Calculated properties

YTiNb [Pm, No. 6] by r²SCAN => D_calc 5.66 g/cm³, formation energy ΔEcp relative to the most competing phases 65 meV/atom, cohesion energy 5.01 eV/atom, density of states at the Fermi energy 1.17 per eV per atom
ZnFe2GeN4 [Pc] by r²SCAN => highest magnetic moment on any atom 3.40 μ_B, μ0M 0.00 T, energy change from FM to the most stable non-FM ordering -505 meV per magnetic atom